gallium(III) nitride, Fe_Ga–Si_Ga complex, charge +1, spin 5/2, about C1 symmetry, nucleus: Ga with 4 N at 1.94 to 1.96 Å, 3.18 Å from the atom with the most spin | HSE06 (remark: the isotropic part lacks core polarization) | isotropic hyperfine parameter a(⁶⁹Ga): 6.05 MHz | ⁶⁹Ga anisotropic hyperfine parameter b (A∥ = a + 2b): 1.07 MHz